Simulation summary

Li3ScTi4Co2Ni3Ge5 (C2) | Boltzmann transport at a constant relaxation time (r²SCAN's bands fitted to HSE06's, with spin-orbit coupling) | maximum n-type power factor at 600 K (τ = 10 fs): 18.9 μW/(cm K²) | best-axis power factor S²σ at optimal electron doping at 600 K for a relaxation time of 10 fs: 35.5 μW/(cm K²) | p-type PF_max (600 K, τ = 10 fs): 52.8 μW/(cm K²) | p-type PF_max (best axis, 600 K, τ = 10 fs): 57.3 μW/(cm K²) | electron conductivity effective mass at n = 10²¹ cm⁻³ and 600 K: 2.01 m_0 | n-type Seebeck coefficient S (CRTA, n = 10²¹ cm⁻³, T = 600 K): -111 μV K⁻¹